Calculated properties

crystal, system, functional, remark, net W loading per cycle at T = 300 °C [atoms/nm²], net W loading per cycle at T = 400 °C [atoms/nm²]
tungsten thermal ALD on the W(110) surface by alternating WCl5 and B2H6 pulses, "doses: 10 Pa for 2 s then 100 Pa for 10 s, with 5 s purges", a mean-field microkinetic model on r2SCAN+rVV10//rev-vdW-DF2 (worse than guessing on published processes), this model missed its lab check; self-limited growth, 4.1, 7.5